First-principles data

## SnSi4Ge5 (R3m), neutral Ge vacancy (site 4 of 5), 30-atom cell, from the pure elements
DFT-PBEsol results
defect formation energy: 2.47 eV

## Hf₃Zr₃SiC₂N₃ (Cm, no. 8)
PET-OMAD-S (machine-learned potential) results
shear modulus (Hill average): 118.3 GPa
Young's modulus (Hill average): 297.0 GPa
Poisson's ratio (Hill average): 0.256
longitudinal speed of sound in a polycrystal: 6.145 km/s
transverse speed of sound in a polycrystal: 3.522 km/s
elastic Debye temperature: 494.0 K

## SnBiSbTe4 (R-3m)
r2SCAN+rVV10 results
hole mass (harmonic mean over directions): 0.150 m_e

## B₂Te₅ (I4/m, no. 87), neutral interstitial Cu (Cuᵢ), 28-atom cell, Te-rich growth conditions
DFT-PBEsol results
defect formation energy: 0.66 eV

## YScTa2O8 (C2)
SCAN results
calculated band gap: 4.29 eV

## In₂AlGaP₃As (Amm2, no. 38), neutral Al-on-In antisite defect (Al_In), 32 atoms per supercell, pure elements as reference
DFT-PBEsol results
defect formation energy: -0.67 eV

## NbW intermetallic (Cmmm, no. 65), (010) surface, film thickness 20.5 Å
SevenNet-0 (machine-learned potential) results
surface energy: 2.64 J/m²

## NaLiB₂O₄ (Pc, no. 7)
DFT-PBEsol results
remark: doubtful
hole mass (harmonic mean over directions): 3.369 m_e

## BiSbSe₂Te (R3m, no. 160), free-standing 2D crystal, 2L
MACE-MPA-0+D3(BJ) (machine-learned potential) results
cleavage energy: 0.40 J/m²

## SnCO4 (I-4), (100) surface, 7.3 Å film
PBE+D3 results
remark: doubtful: it includes the strain energy of another functional's geometry
surface energy: 0.72 J/m²

## In₄GaP₂As₃ (R3m, no. 160)
PET-OMat-S (machine-learned potential) results
shear modulus (Hill average): 28.54 GPa
Young's modulus (Hill average): 72.65 GPa
elastic constant C11: 94.69 GPa
elastic constant C12: 34.59 GPa
elastic constant C13: 28.16 GPa
elastic constant C33: 108.2 GPa

## SnPb3Se2Te2 (C2/m), (100) surface, 21.6 Å film
DFT-PBEsol results
surface energy: 0.39 J/m²

## Nb5V2 (C2/m), (100) surface, 13.9 Å film
DFT-PBEsol results
surface energy: 2.46 J/m²

## beta-antimony dioxide (C2/c, no. 15)
DFT (LDA) results
remark: doubtful: it includes the strain energy of another functional's geometry
energy of formation: -1.76 eV per atom
measured: Sb2O4 (orthorhombic, Pna21): formation enthalpy = -214 kcal/mol, or -1.55 eV/atom (298 K)

## magnesium cadmium oxide MgCdO₂ (P4/mmm, no. 123)
PBE+D3 results
calculated band gap: 0.26 eV

## Hg2SeTe (R3m), (11-20) surface, 6.7 Å film
HSEsol results
ionization potential: 5.58 eV

## indium aluminum nitride InAl₃N₄ (P3m1, no. 156), neutral N-site vacancy (V_N) (site 1 of 4), 32 atoms/cell
DFT-PBE results
mean outward shift of the defect site's first shell of neighbours: 0.012 Å
largest shift of a host atom: 0.053 Å

## BiSbTe₃, neutral Te-on-Bi antisite defect (Te_Bi) in a sheet, 35 atoms/cell
r2SCAN+D3(BJ) results
remark: doubtful
work function: 4.36 eV

## BST 50/50 (BaSrTi₂O₆) (R3m, no. 160), substitutional Sb impurity at the Ti site (Sb_Ti) (site 1 of 2), 1 out of 6
DFT-PBE results
remark: doubtful
net spin moment of the cell: 0.192 μB
largest spin moment on one atom: 0.059 μB

## YScAl2N4 (R-3m), S substituting for N (next to 3 Al and 3 Y), 1 in 16
MACE-MPA-0+D3(BJ) (machine-learned potential) results
substitution energy: 1.62 eV

## IrNi₃ intermetallic (R3̄m, no. 166), (112̄0) surface, film thickness 7.8 Å
PET-OMat-S (machine-learned potential) results
surface energy: 2.37 J/m²

## cobalt platinum silicide CoPtSi₄ (C2/m, no. 12)
DFT-PBE results
volume: 14.5 Å³ per atom

## boron subarsenide (B₆As) (R3̄m, no. 166), substitutional C impurity at the B site (C_B) (next to 6 B), 1 out of 24
RPBE+D3 results
remark: doubtful: it includes the strain energy of another functional's geometry
substitution energy: 2.97 eV

## scandium gallium aluminum oxide Sc₂GaAlO₆ (Cm, no. 8), neutral O-site vacancy (V_O) (next to 2 Al and 1 Sc), 30 atoms per supercell, pure elements as reference
r2SCAN+D3(BJ)-ATM results
remark: doubtful: it includes the strain energy of another functional's geometry
defect formation energy: 6.33 eV